At the r²SCAN hyperfine tensors in a cluster-correlation expansion (single nuclei) level, the diamond NV⁻ colour centre with strain components of (+1.5, −0.5, 0)% at a ¹³C concentration of 1.45% shows a T2* of 0.796 µs.